Compound  Symmetry  Theory  Result
Ba₂Ag₆AuZn  C2/m, #12  DFT (r2SCAN)  nearest neighbours (Ag–Zn) 2.59 Å; nearest neighbours (Ag–Au) 2.79 Å; nearest neighbours (Ba–Ag) 3.39 Å
RbCrTe₂  R3m, #160  r²SCAN+rVV10 shifted to the HSE06 gap  theoretical onset above band gap 0.71 eV; onset of direct absorption at 10 per μm 1.70 eV; direct absorption at 589 nm 31 per μm; efficiency of an ideal solar cell 0.5 μm thick by direct absorption 13.0 %